- LiBaLuSe₃ (space group Cmcm): r²SCAN+rVV10 mean electron effective mass 0.45 m_e
- Na₃GdMn₃O₃(AsO₄)₃ (space group P6₃/m): r²SCAN+U mean electron effective mass 2.80 m_e
- Na2MnPd2O6 (space group C2/m): r²SCAN+U mean electron effective mass 1.80 m_e
- lithium azide (space group C2/m): r2SCAN meta-GGA mean electron effective mass 1.40 m_e
- Mn6OF11 (space group C2): r²SCAN+U mean electron effective mass 1.40 m_e
- Li₂MgHgI₆ (space group R3): r²SCAN+rVV10 mean electron effective mass 1.10 m_e
- BaSeF₆ (space group R-3m): r2SCAN meta-GGA mean electron effective mass 1.50 m_e
- Y4Si3S12 (space group R3c): r2SCAN meta-GGA mean electron effective mass 1.60 m_e
- BZO (space group Imma): r2SCAN meta-GGA mean electron effective mass 0.56 m_e
- Ba₂MgPuO₆ (space group Fm-3m): r2SCAN meta-GGA mean electron effective mass 27.00 m_e
- C₁₄H₁₈BrClN₂ (space group P-1): r²SCAN+rVV10 mean electron effective mass 16.00 m_e
- SnWO4 (space group P2/c): r2SCAN meta-GGA mean electron effective mass 2.50 m_e
- HoErNCl₃ (space group C2/m): r²SCAN+rVV10 mean electron effective mass 1.40 m_e
- Cs₂CaCdCl₆ (space group Fm-3m): r²SCAN+rVV10 mean electron effective mass 0.46 m_e
- K₇BaLu₂B₁₅O₃₀ (space group R32): r2SCAN meta-GGA mean electron effective mass 0.64 m_e
- Mn₂Fe₃W(PO₄)₆ (space group R3): r²SCAN+U mean electron effective mass 20.00 m_e